Task: estimate the r2SCAN+rVV10 shifted to the HSE06 gap result for BaTeS2 (Imm2).
Answer: n_∞ 2.42, high-frequency dielectric constant 5.86, refractive index at a wavelength of 589 nm 2.69, Δn(λ → ∞) 0.364, birefringence value (Δn) at λ = 589 nm 0.345 and direct optical absorption onset E_onset at 1 μm⁻¹ 2.13 eV

Q: What does DFT-r2SCAN give for InPtZr (P6̄2c)?
A: The electron occupation of the 4d subshell per zirconium atom is 2.9, the Zr 4d-band center vs. E_F (occupied states) is -2.44 eV, the electron occupation of the 5d subshell per platinum atom is 8.9, the Pt 5d-band center vs. E_F (occupied states) is -3.85 eV, the electron occupation of the 5s subshell per indium atom is 1.1 and the In 5s-band center vs. E_F (occupied states) is -6.43 eV.

Q: What does r2SCAN+U give for Y2NiF8 (C2/m)?
A: The average volume of yttrium atoms by Bader partitioning is 11.9 Å³, the average volume of nickel atoms by Bader partitioning is 8.6 Å³ and the average volume of fluorine atoms by Bader partitioning is 13.8 Å³.

Task: estimate the r2SCAN+U shifted to the HSE06 gap result for InVO(PO4) (P-1).
Answer: direct optical absorption onset E_onset at 1 μm⁻¹ 3.05 eV, computed excess of the optical onset over the energy gap 0.10 eV, direct optical absorption onset E_onset at 10 μm⁻¹ 3.11 eV, direct optical absorption coefficient α at λ = 589 nm 0.00 per μm and limiting efficiency of a 0.5-micrometre-thick solar cell based on the direct absorption spectrum 2.9 %

Q: What does DFT-r2SCAN give for Cu₃IrY₃ (C2/m)?
A: The optical dielectric constant (real part, 633 nm) is -3.9 and the imaginary part of the relative permittivity at 633 nm is 18.

Task: estimate the DFT-r2SCAN result for In₅Pt₂Y₄ (P2/m).
Answer: plasma frequency ω_p 3.92 eV, root mean square (RMS) electron velocity on the Fermi surface 5.16 ×10⁵ m/s, figure of merit ρ_0λ 18.0 ×10⁻¹⁶ Ω m², minimum plasma frequency 2.87 eV, maximum Drude plasma frequency 5.24 eV and figure of merit ρλ along the optimal transport axis 10.4 ×10⁻¹⁶ Ω m²

Q: What does r2SCAN+SOC give for Ag2Zn(CO3)2 (C2/m)?
A: The VB spin splitting is 0.00 meV, the spin-splitting coefficient α_VB is 0.00 eV Å, the spin splitting of the conduction band is 0.00 meV and the spin-splitting strength α in the conduction band is 0.00 eV Å.

Task: estimate the DFT-HSE06 result for F₆RuSr (P1̄).
Answer: computed smallest direct gap 2.61 eV

Q: What does r2SCAN+rVV10 give for Cl₆Rb₃Y (C2/c)?
A: The formation enthalpy is -2.5 eV/atom.

Q: What does DFT-r2SCAN give for BaAg2RuF8 (P2/m)?
A: The electron occupation of the 4d subshell per silver atom is 9.9, the mean energy of the filled silver 4d states measured from the valence band edge is -1.39 eV, the electron occupation of the 5p subshell per barium atom is 5.9, the mean energy of the filled barium 5p states measured from the valence band edge is -11.04 eV, the electron occupation of the 4d subshell per ruthenium atom is 5.6 and the mean energy of the filled ruthenium 4d states measured from the valence band edge is -3.82 eV.

Task: estimate the r2SCAN+U+rVV10 result for Br₈Fe₂Tl₃ (P1).
Answer: VB1–VB2 splitting in the spin channel of the VBM 0.49 eV

Task: estimate the DFT-r2SCAN result for Ba₄In₃Pt₂ (C2/m).
Answer: first-neighbor distance r(Pt–In) 2.80 Å and first-neighbor distance r(Ba–Pt) 3.23 Å

Q: What does DFT-r2SCAN give for CuSnSeF (P4/nmm)?
A: The computed band gap E_g is 0.8 eV.

Task: estimate the r2SCAN+U result for CrCuO₆Pt (C2/c).
Answer: worst-axis resistivity scaling figure of merit ρ_0 × λ 48.5 ×10⁻¹⁶ Ω m² and spin polarisation of the current -100 %

Q: What does DFT-r2SCAN give for ordered Ta₀.₅Nb₀.₅Ir (P4/mmm)?
A: The average volume of tantalum atoms by Bader partitioning is 12.7 Å³, the average volume of niobium atoms by Bader partitioning is 12.8 Å³ and the average volume of iridium atoms by Bader partitioning is 19.0 Å³.

Q: What does DFT-r2SCAN give for Cr₄Mo₃V₂ (P3̄m1)?
A: The average partial charge on vanadium by Bader partitioning is 0.66 e, the average partial charge on molybdenum by Bader partitioning is -0.43 e and the average partial charge on chromium by Bader partitioning is -0.01 e.